PBEsol gives trigonal BGaP2 (P3m1, No. 156) a shear modulus (Hill average) of 81.64 GPa, a Young's modulus (Hill average) of 197.0 GPa, an elastic constant C11 of 218.2 GPa, an elastic constant C12 of 52.33 GPa and an elastic constant C13 of 41.28 GPa. Experimentally, unstrained YS (Fm-3m) has a density of 4.95 g/cm³. PBEsol gives rock-salt YS (Fm-3m) (-0.8% biaxial strain in the (001) plane) a density of 5.013 g/cm³, a mean distance to the nearest neighbour of 2.707 Å, a shortest distance from S to its first shell of neighbours of 2.707 Å, a longest distance from S to its first shell of neighbours of 2.733 Å and a strain normal to the (001) plane of 0.143 %.